Calculated properties

| Formula | Case | Functional | Remark | Point-defect segregation energy from bulk CuAl₂ (negative if exothermic) [eV] |
|---|---|---|---|---|
| diffusion of the interstitial O along the coincidence interface of Al-terminated θ-CuAl2(001) with Ta-terminated WC-type TaN(0001) | matched at 3:15 surface cells, rotated by 15°, TaN strained by 0.1% and -3.7% | DFT (PBEsol) | the same calculation in r2SCAN missed its lab check; an idealized interface | -0.69 |